Simulation summary

r2SCAN gives Hf1 N1 Ta1 (P3m1) a net magnetic moment μ of 0.0 μ_B/atom. r2SCAN gives ZnBeS2 (P-4m2) a K0 of 87 GPa. r2SCAN gives Ir2Sn3 (P-3m1) a modulus of rigidity of 40 GPa and a Young modulus of 110 GPa. r2SCAN predicts that Mo1 Tc2 Ti1 (Fm3̄m) has an electrical resistivity at 300 K of 11 μΩ·cm. HSE06 gives Ba2Hf2Ge3O12 (I41/acd) a calculated Eg of 4.7 eV. HSE06 gives B24 Ge7 Sn1 (Cm) a volume per atom of 11 Å³/atom. HSEsol predicts that Al1 Nd3 S6 (Cmc2₁) has a static k value of 12. PBE0 gives La2 Mg1 O4 (Cmce) (remark: without LO-TO splitting) an ω_max(Γ) of 676 1/cm.